compound, symmetry, method, result
MnCr2F8, I-42m, r2SCAN+U, m*_DOS (electrons) 4.4 m_e; electron effective density of states (Nc) at room temperature 2.3e+20 cm^-3; splitting between the lowest CB and the next like-spin CB 0.32 eV; separation between the spin-up and spin-down conduction band minima 1.28 eV; effective mass (holes) 7.8 m_e; valence band DOS mass 9.5 m_e
Fe5Ge, "Cmmm, No. 65", r²SCAN, "intraband plasma frequency 5.10 eV; root mean square (RMS) electron velocity on the Fermi surface 4.74 ×10⁵ m/s; λ × ρ_0 11.2 ×10⁻¹⁶ Ω m²; lowest free-carrier plasma energy 4.99 eV; ω_p,max 5.18 eV; ρλ along the most favorable axis 10.5 ×10⁻¹⁶ Ω m²"